Calculations on a sheet of InGa2Te3 with LDA yield an ionization energy of 5.24 eV.
With HLE16, we obtain for an ultrathin sheet of Ca2I6Mn an ionization energy of 8.15 eV.
Calculations on GaIn4P5 (100) in #82 (film thickness 13.7 Å) with PBEsol yield an ionization energy of 4.67 eV.
Calculations on an ultrathin sheet of Hf2Se4Te2Ti in #12 (number of layers: 2) with HISS yield an ionization energy of 5.27 eV.
With vdW-DF3-opt1, we obtain for Bi2CaZn2 (10-11) in #164 (film thickness 7.0 Å) an ionization energy of 4.36 eV.
Calculations on the (110) surface of CsYHgSe3 in Cmcm (12.2 Å film) with PBEsol yield an ionization energy of 5.25 eV.
With PBEsol+D3(BJ), we obtain for the (11-20) surface of MgBeSe2 in P3m1 (5.8 Å film) an ionization energy of 5.86 eV.
Calculations on the (010) surface of M-type GdTaO4 in C2/c (5.5 Å film) with HSE12 yield an ionization energy of 8.37 eV.